| formula | system | method | bond distance R(In–O) to the ligand [angstrom] | bond length R(In–OH) [angstrom] | shortest bond distance between indium and an aqua ligand [angstrom] | maximum In–O(water) bond length [angstrom] |
|---|---|---|---|---|---|---|
| aqueous [In(NO3)(OH)(H2O)4]⁺ | octahedral, singlet, ligand bound by 1 O; ligand, in any protonation state: nitrate | B3LYP-D4/C-PCM with no outer waters | 2.236 | 2.046 | 2.234 | 2.253 |